Calculated properties

With PBE+D3(BJ), we obtain for Sb4S3Se3 (Pm) an a-axis lattice constant of 11.14 angstrom, a lattice parameter b of 3.917 angstrom and a lattice parameter c of 11.43 angstrom.